Computed values

Within GGA-PBEsol, TiPdPb (F-43m) is found to have a mean electron effective mass of 0.85 electron masses.